Calculated properties

r2SCAN on r2SCAN+rVV10 geometries gives a free-standing (001) film of 6 cation layers cut from monoclinic (P21/c) ZrO2 (2×1 cell, bare, doped with 1 Ca for Zr and 1 O vacancy per 54 Å² cell, dopants in the outermost cation layer) (remark: not checked against measurements) a solution energy (taking up rock-salt CaO and giving off monoclinic ZrO2) of -0.579 eV per Ca and a change on doping in the vacuum-level step (face near the dopants minus far face) of -1.46 eV.